First-principles data

Sb₃GaAlN₅ (space group R3m) was studied in WC (remark: doubtful: it includes the strain energy of another functional's geometry), where its enthalpy of formation equals -0.01 eV per atom.
Mg₂PH (space group R3̄m) was studied in TM, where its enthalpy of formation equals -0.41 eV per atom.